{"compound": "TiSi2", "space_group": "Cmcm", "system": "free-standing wire, 0.95 nm across and running along [001],, 18 atoms per repeat, as Ti6Si12, 300 K, current along the wire", "method": "RPBE on rescaled r²SCAN geometries", "remark": "not checked against measurements; its moments gain little, and may vanish with more k-points", "ballistic Landauer conductance at μ − EF = -0.2 eV [G₀]": 6.09, "ballistic Landauer conductance at μ − EF = -0.1 eV [G₀]": 4.87, "ballistic Landauer conductance at μ − EF = +0.1 eV [G₀]": 2.48, "ballistic Landauer conductance at μ − EF = +0.2 eV [G₀]": 4.55}
{"compound": "Co", "space_group": "P63/mmc", "system": "free-standing wire, 1.52 nm across and running along [2-1-10],, 43 atoms per repeat, 300 K, current along the wire", "method": "DFT-PBEsol", "remark": "not checked against measurements; a lower magnetic state may have been missed", "ballistic Landauer conductance at μ − EF = -0.2 eV [G₀]": 26.1, "ballistic Landauer conductance at μ − EF = -0.1 eV [G₀]": 26.9, "ballistic Landauer conductance at μ − EF = +0.1 eV [G₀]": 29.1, "ballistic Landauer conductance at μ − EF = +0.2 eV [G₀]": 31.1}